Calculated properties

When CdSnI₄ (space group R3̄m, rhombohedral) is calculated with HSE06, the calculated VBM–CBM gap is 2.24 eV. When ordered GeTe₀.₈S₀.₂ (space group R3m, rhombohedral) is calculated with HSE06, the calculated VBM–CBM gap is 0.61 eV. We ran r2SCAN+rVV10 on spinel Y₂CdS₄ and found that its calculated VBM–CBM gap is 1.54 eV. When Tl2MgI2Cl2 (space group I4/mmm) is calculated with DD-r2SCANH with spin-orbit coupling, the calculated VBM–CBM gap is 4.20 eV.